Computed values

| crystal | space group | case | method | remark | result |
|---|---|---|---|---|---|
| FeGaGe | Fddd | - | DFT-r2SCAN | - | lattice constant a 4.810 Å; lattice constant b 8.565 Å; lattice constant c 16.62 Å |
| Sn2Ge2STe3 | R3m | point defect Sb_Sn (3-fold site), 1 out of 8 | MS0 | - | calculated widest gap near the Fermi level 0.375 eV; calculated gap between filled and empty levels 0.000 eV |
| Fe3Se4 | R-3 | point defect P_Se (4-fold site), 1 out of 16 | N12 | - | net spin moment of the cell 15.23 μB; largest spin moment on one atom 1.395 μB |
| La2CrFeB8 | Amm2 | - | DFT-PBEsol | - | density of states within about 0.4 eV of the Fermi level 0.312 states/eV per atom; spin polarisation near the Fermi level 35.94 %; largest spin moment on one atom 1.489 μB |
| Sn3GeSi2N8 | R3m | point defect Si_N^× (next to 1 Ge), supercell size: 28 atoms | PBE0 | doubtful | net spin moment of the cell 1 μB; largest spin moment on one atom 0.166 μB |
| AgCuS | Cmcm | point defect Mg_Cu, Mg doping level: 25% | LDA (VWN) | - | calculated gap between filled and empty levels 0.000 eV |
| ilmenite-type MgGeO3 | R-3 | point defect Pt_Mg, 1 out of 8 | LAK | - | onset of strong absorption (10 per μm) 4.873 eV; reflectance at 589 nm 9.430 %; refractive index at 589 nm 1.886; extinction coefficient at 589 nm 0.000; refractive index at 193 nm 2.026; extinction coefficient at 193 nm 0.352 |
| Cd4ZnSe2Te3 | R3m | (11-20) surface, 4.4 Å film | DFT-HSE06 | - | electron affinity 3.25 eV |
| ZnInNO | Pca21 | (100)-oriented surface, 11.7 Å thick | MACE-MPA-0 (machine-learned potential) | - | surface energy 1.06 J/m2 |
| BaFe2Si2 | I4/mmm | (101)-oriented surface, 3.8 Å thick | DFT-r2SCAN | doubtful | spin polarisation near the Fermi level 39.57 % |
| VPd3 | Pm-3m | - | mBEEF | - | density of states within about 0.4 eV of the Fermi level 1.083 states/eV per atom; spin polarisation near the Fermi level 67.32 %; largest spin moment on one atom 1.749 μB |
| LaTiGe3 | P63/mmc | - | HSEsol | - | density of states within about 0.4 eV of the Fermi level 0.219 states/eV per atom |
| K2NaInSb2 | Cmce | neutral Sb vacancy (4-fold site), 24-atom cell | DFT-HSE06 | doubtful: a hybrid seldom loses a moment, so this one has probably kept a false state from its start | calculated widest gap near the Fermi level 0.368 eV; calculated gap between filled and empty levels 0.000 eV; net spin moment of the cell 0.000 μB; largest spin moment on one atom 0.000 μB |
| Mg3LaY2Ag3 | Amm2 | - | PET-OMat-S (machine-learned potential) | - | shear modulus (Hill average) 9.70 GPa; Young's modulus (Hill average) 27.32 GPa; highest zone-centre vibration of the computed cell 227.6 cm⁻¹; energy of mixing from MgLaAg and MgYAg in the P-62m structure 5.649 meV/atom; Poisson's ratio (Hill average) 0.408; longitudinal speed of sound in a polycrystal 3.424 km/s |
| Fe4RuCoAl6 | Cmmm | - | DFT-r2SCAN | - | mean distance from Ru to its 8 nearest neighbours 2.564 Å |
| Mn6In3GaAl2 | Cm | - | DFT-r2SCAN | - | mean distance from Ga to its 12 nearest neighbours 2.835 Å; mean distance from In to its 12 nearest neighbours 2.868 Å |
| AuInTe2 | P21 | (100) surface, 13.7 Å film | DFT-PBEsol | - | surface energy 0.10 J/m2 |
| GaAl3P3As | - | (11-20) film, about 10 Å thick (on the ordered crystal's own axes), with N for the outermost As | optPBE-vdW | - | electron affinity 3.87 eV |
| SrCaCoMoO6 | I-4 | - | SevenNet-0 (machine-learned potential) | doubtful: the cell and its end members may not have kept one structure | energy of mixing from Sr2CoMoO6 and Ca2CoMoO6 in the I4/m structure 2.681 meV/atom |
| ZrIBr2 | Cmcm | - | r²SCAN+D3(BJ) | doubtful: the cells may differ in a second way, such as a distortion that only some of them made, so their differences needn't come from the stated change | density of states within about 0.4 eV of the Fermi level 0.523 states/eV per atom |
| Cu2NiAsS4 | I-42m | point defect Zn_Cu, 1 out of 8 | SG4 | - | density of states within about 0.4 eV of the Fermi level 0.544 states/eV per atom |
| BeZn3Te2S2 | Cmm2 | - | PET-MAD-S 1.6 (machine-learned potential) | - | bulk modulus 62 GPa |
| In6AlP5Sb2 | P1 | point defect Ge_Sb (site 1 of 2), 1 out of 4 | DFT-PBEsol | doubtful | net spin moment of the cell 0.222 μB; largest spin moment on one atom 0.051 μB |
| YSc3Al4N8 | Cm | point defect O_i^×, vs. pure elements, 48 atoms/cell | DFT-r2SCAN | - | defect formation energy -0.75 eV |
| η-Ti3N2 | R-3m | (11-20)-oriented surface, 6.0 Å thick | DFT-r2SCAN | - | mean distance to the nearest neighbour 1.975 Å; distance between the film's outermost nuclei 4.380 Å; shortest distance between two atoms 1.887 Å |
| Ti3RhCo5Ir3 | P2/m | - | DFT-r2SCAN | doubtful: two programs disagree under PBEsol | volume 12.6 Å³/atom |
| Ta3TiVC5 | R3m | point defect Vac_C^× (site 3 of 5), supercell size: 40 atoms | DFT-r2SCAN | - | density of states within about 0.4 eV of the Fermi level 0.345 states/eV per atom |
| Ta4MoCr | P4/mmm | (110)-oriented surface, 11.2 Å thick | HSE03 | - | calculated band gap 0.00 eV |
| MnFe2Pd2Ni7 | P-4m2 | point defect Pt_Pd, 1 out of 8 | r²SCAN+rVV10 | - | density of states within about 0.4 eV of the Fermi level 0.540 states/eV per atom; spin polarisation near the Fermi level -47.97 %; net spin moment of the cell 64.2 μB; largest spin moment on one atom 3.881 μB |
| V3O7 | Pmmn | neutral Li interstitial, 40-atom cell | BEEF-vdW | - | calculated widest gap near the Fermi level 1.486 eV; calculated gap between filled and empty levels 0.000 eV |
| In2AlBSb4 | P1 | point defect V_In^× (site 1 of 2), supercell size: 32 atoms | r²SCAN+SOC | - | density of states within about 0.4 eV of the Fermi level 0.232 states/eV per atom |
| ordered Ga0.5Al0.5P | P3m1 | point defect H_i^×, vs. pure elements, 36 atoms/cell | PET-OMat-S (machine-learned potential) | - | defect formation energy 1.23 eV |